DFT (PBEsol) gives monoclinic Pt5NiGe2Si2 in Cm (remark: doubtful: it includes the strain energy of another functional's geometry) a formation energy per atom of -0.55 eV/atom.
PBE+U gives orthorhombic Rb2EuIn7 in Cmcm a formation energy per atom of -0.24 eV/atom.
DFT (PBEsol) gives TaNbN in P3m1 a formation energy per atom of -0.95 eV/atom.
SevenNet-0 (machine-learned potential) predicts that cubic NiSi2 in Fm-3m has a formation energy per atom of -0.37 eV/atom. Measurements on it find a formation enthalpy of -20.85 kcal/mol (298 K).
rSCAN predicts that a 2D form of AsSbS3 (remark: doubtful: it includes the strain energy of another functional's geometry) has a formation energy per atom of -0.11 eV/atom.
optB88-vdW gives WS3 in P-421m (remark: doubtful: it includes the strain energy of another functional's geometry) a formation energy per atom of -0.34 eV/atom.
PBE+U predicts that AgMnTaO4 in P4322 has a formation energy per atom of -2.25 eV/atom.
DFT (PBE) gives orthorhombic Mn3CoNi8 in Pmmm (remark: doubtful: it includes the strain energy of another functional's geometry) a formation energy per atom of -0.08 eV/atom.